Computed values

formula & system & functional & smallest bond length between C of the adsorbate and Mo of the surface [Å] & smallest bond length between O of the adsorbate and Mo of the surface [Å] & C–H bond length in the adsorbate [Å] & C–O bond length in the adsorbate [Å] & O–H bond length in the adsorbate [Å] \\
\hline
CHOH adsorbed on Mo(321) in the presence of 1.2 preadsorbed ethylbenzene molecules per nm² & 1.67 nm² cell, PhEt: ethylbenzene & rev-vdW-DF2 & 2.08 & 2.32 & 1.10 & 1.45 & 0.99 \\